Crystal & Space group & Functional & Result \\
\hline
Ni$_5$Zn & No. 189 & r²SCAN & imaginary dielectric function ε$_2$ (interband only) at 3 eV 10; imaginary dielectric function ε$_2$ (interband only) at 5 eV 7.1 \\
La$_4$PSeS$_2$ & No. 10 & r2SCAN+rVV10 & g(E$_F$) 0.45 per eV per atom \\